cubic MnFeCoPt (space group No. 216), double counting: fixed, kelvin: 600 by PBEsol+DMFT at 600 K with a fixed double counting, paramagnetic → paramagnet's gap by DMFT 0.0 eV, paramagnet's largest lasting local moment along one axis by DMFT 3.7 μB, largest instantaneous local moment along one axis by DMFT 3.88 μB
orthorhombic KLiV2O6 (space group No. 43) by r²SCAN → formation energy -2.5 eV/atom
orthorhombic Sr2YAgSe4 (space group No. 65) by r²SCAN → volume 28 Å³/atom
tetragonal FeMoO4 (space group No. 109) by PBE+U → formation energy -1.8 eV/atom [measured: FeMoO4 (phase not stated): formation enthalpy = -1075 kJ/mol (298 K)]
trigonal Li2MnF6 (space group No. 164) by r²SCAN (remark: the magnetic order is undecided) → magnetic moment 0.3 μB/atom
TaCoGe (space group Pnma), compare: structure by RPBE against the same structure → energy in RPBE above the lower structure in its try's report 77 meV per atom
monoclinic Cs2CoO3 (space group No. 12) by r2SCAN+U → volume 22 Å³/atom
orthorhombic KOH·3H2O (space group No. 38) by r2SCAN+rVV10 → formation energy -1.2 eV/atom